DFT results

Crystal	Space group	Theory	Result
TaZrB₄	P6/mmm	mBEEF	volume per atom 9.5 Å³ per atom
AgCd₂AlSe₄	I4̄2m	vdW-DF-cx	electron effective mass 0.09 m_e